1. KBi4F13 (space group I-4), interstitial F: hybrid DFT (HSE06) E(+1/-1) - E_VBM 1.30 eV, E_CBM - E(+1/-1) 5.30 eV